First-principles data

compound; symmetry; functional; minimum direct band gap (QSGW) [eV]
OsGaAl; Fdd2; QSGW; 1.51